{"formula": "orthorhombic neodymium orthoferrite", "xc": "r2SCAN+U", "maximal altermagnetic spin-splitting energy [eV]": 0.10, "average AM spin splitting [eV]": 0.013, "altermagnetic (AM) stabilisation energy ΔE = min(E_non-AM) − min(E_AM) [meV per magnetic atom]": 32.1}